Computed values

In4GaAlN6 (space group P3m1) / DFT-LDA / conduction-band effective mass: 0.06 mₑ
rhombohedral KLiTa2O6 (space group R3), +3% strain applied along the [0001] axis / DFT-LDA / conduction-band effective mass: 0.72 mₑ
hexagonal TiO2 (space group P6222), +2% biaxial strain parallel to (10-10), zero out-of-plane strain / optB88-vdW (remark: doubtful) / conduction-band effective mass: 1.20 mₑ [measured: unstrained TiO2 (anatase, I41/amd): electron mass = 1 m_e (approximate)]
trigonal BaSr2Zr3O9 (space group P-3m1) / LDA+U / conduction-band effective mass: 0.47 mₑ
InScO3 (space group R3m) / WC / conduction-band effective mass: 0.29 mₑ
hexagonal InGaO3, +1.5% strain applied along the [0001] axis / DFT-LDA / conduction-band effective mass: 0.19 mₑ
RbOH (space group Cmcm) / DFT (PBE) / conduction-band effective mass: 0.48 mₑ
orthorhombic MgHfTiO5 (space group Amm2), -3.6% strain applied along the [001] axis / DFT (PBEsol) (remark: doubtful) / conduction-band effective mass: 3.66 mₑ
tetragonal CSiO4 (space group I41md) / r2SCAN meta-GGA / conduction-band effective mass: 0.48 mₑ
trigonal Ba3Zr2SnO9 (space group P-3m1) / DFT (PBE) / conduction-band effective mass: 0.85 mₑ
Sn2Pt2S7Se (space group P3m1), -1.5% biaxial strain in the (0001) plane / DFT-LDA / conduction-band effective mass: 0.37 mₑ
orthorhombic Al3PAs2 (space group Imm2), constrained to the Ga3PAs2 lattice / DFT (PBEsol) (remark: doubtful) / conduction-band effective mass: 0.31 mₑ